DFT results

Calculations on V2CAs in P63/mmc with r2SCANh yield a Debye temperature of 668 K. Experiment gives it a Debye temperature of 444 K (211 MAX phase, calorimetric).